{"compound": "2H-copper aluminum dioxide", "system": "(11-20) biaxial strain, ε = -2%", "method": "r²SCAN", "lowest optical-branch frequency at the BZ center (negative for an imaginary mode) [cm^-1]": 62.50, "κl,avg (300 K) [W/m·K]": 69.62, "basal-plane (⊥ c) lattice thermal conductivity at T = 300 K [W/m·K]": 64.07, "lattice thermal conductivity parallel to c (300 K) [W/m·K]": 80.72, "average κL at 300 K (isotopically pure) [W/m·K]": 70.78, "measured": "unstrained CuAlO2 (delafossite, R-3m): thermal conductivity 3.5 W/(m K) (298 K), thermal conductivity 3.5 W/(m K) (298 K, bulk material)"}
{"compound": "inverse Heusler Mn2RuSn", "space_group": "F-43m", "method": "HSE", "lowest optical-branch frequency at the BZ center (negative for an imaginary mode) [cm^-1]": 143.4}
{"compound": "NaBaAs", "space_group": "P63/mmc", "method": "PET-OMat-S (machine-learned potential)", "lowest optical-branch frequency at the BZ center (negative for an imaginary mode) [cm^-1]": 65.83}
{"compound": "mercury selenogallate (HgGa2Se4)", "space_group": "P-42m, No. 111", "method": "r²SCAN", "computed minimum vertical band gap [eV]": 1.151, "measured": "HgGa2Se4 (thiogallate, I-4): smallest direct gap 1.95 eV (300 K, optical)"}
{"compound": "K5H4F", "space_group": "C2/m, No. 12", "method": "PET-MAD-S 1.6 (machine-learned potential)", "lowest optical-branch frequency at the BZ center (negative for an imaginary mode) [cm^-1]": 80.86}
{"compound": "Al3P2Sb", "space_group": "P-4m2, No. 115", "method": "GGA-PBEsol", "lowest optical-branch frequency at the BZ center (negative for an imaginary mode) [cm^-1]": 47.94}
{"compound": "MgZn4S3Te2", "space_group": "Imm2, No. 44", "system": "lattice fixed to that of CdZn4S3Te2", "method": "PET-OMat-S+D3(BJ) (machine-learned potential)", "remark": "without LO-TO splitting", "highest phonon wavenumber at q = 0 (without LO–TO splitting) [cm^-1]": 349}
{"compound": "CoZn3Te4", "space_group": "P-42m, No. 111", "method": "DFT-LDA", "net magnetization [Bohr magnetons per atom]": 0.00}
{"compound": "Mo3SnS7Te", "space_group": "P3m1", "system": "+1% uniaxial strain along [1-100], other dimensions held", "method": "r2SCAN+D3(BJ)", "near-Fermi-level density of states (DOS, window half-width ≈ 0.4 eV) [states/eV per atom]": 0.087, "strain energy [meV atom⁻¹]": 1.187, "stress along the uniaxial loading direction (positive for tension) [GPa]": 1.905}
{"compound": "EuOH", "space_group": "R-3m, No. 166", "method": "MACE-MPA-0 (machine-learned potential)", "remark": "without LO-TO splitting", "highest phonon wavenumber at q = 0 (without LO–TO splitting) [cm^-1]": 630}
{"compound": "Co4P4SeS3", "space_group": "R3, No. 146", "system": "biaxially strained by +2.4% in the (10-10) plane, cell otherwise fixed", "method": "r²SCAN", "remark": "without LO-TO splitting", "highest phonon wavenumber at q = 0 (without LO–TO splitting) [cm^-1]": 458}
{"compound": "Sn5SiAs6", "space_group": "Cm, No. 8", "method": "HISS", "computed minimum vertical band gap [eV]": 0.946}